{"formula": "Ti2TlF7", "sg": "I4/mmm", "xc": "HSE", "theoretical band gap [eV]": 3.54}
{"formula": "Ni6SiO8", "sg": "Fm-3m", "xc": "r2SCAN+U", "theoretical band gap [eV]": 3.52}
{"formula": "hexagonal Ge2Sb2Te5", "sg": "P-3m1", "xc": "r2SCAN+rVV10", "theoretical band gap [eV]": 0.33, "observed": "optical gap 0.5 eV (hexagonal)"}
{"formula": "Ga2Mn2MgGe", "sg": "P4/nmm", "xc": "r2SCAN+rVV10", "theoretical band gap [eV]": 0.00}
{"formula": "BaSrScAlTe5", "sg": "Cmc21", "xc": "r²SCAN", "theoretical band gap [eV]": 1.34}
{"formula": "KSb", "sg": "P2_1/c", "xc": "HSE", "theoretical band gap [eV]": 1.24, "observed": "band gap 0.9 eV"}
{"formula": "Fe2V5B12", "sg": "Immm", "xc": "GGA-PBE", "theoretical band gap [eV]": 0.00}
{"formula": "calcium metavanadate (CaV2O6)", "sg": "C2/m", "xc": "r2SCAN+rVV10", "theoretical band gap [eV]": 2.87}
{"formula": "BiInCs2", "sg": "Ibca", "xc": "HSE", "theoretical band gap [eV]": 0.55}
{"formula": "Fe3Co6Ge3O16", "sg": "C2", "xc": "r²SCAN", "theoretical band gap [eV]": 0.50}
{"formula": "VCdTlO4", "sg": "R3", "xc": "HSE", "theoretical band gap [eV]": 4.37}
{"formula": "NaB2CN", "sg": "Pbcm", "xc": "HSE", "theoretical band gap [eV]": 1.61}
{"formula": "K2CuTaSe4", "sg": "Fddd", "xc": "HSE", "theoretical band gap [eV]": 2.92}
{"formula": "Be2MgSe3", "sg": "Cmc2_1", "xc": "DD-r2SCANH with spin-orbit coupling", "theoretical band gap [eV]": 4.60}
{"formula": "KPS3", "sg": "R3m", "xc": "HSE", "theoretical band gap [eV]": 3.53}
{"formula": "magnesium ditelluride (MgTe2)", "sg": "P2_1/c", "xc": "HSE", "theoretical band gap [eV]": 1.82}